Calculated properties

| crystal | case | functional | film RI at 216 nm | k (film, λ = 216 nm) |
|---|---|---|---|---|
| O3-type sodium chromite | gap: HSE06, wavelength: 216, period: 87, width: 26, height: 131 | r²SCAN+U with the gap of HSE06, with independent particles | 2.38 | 0.40 |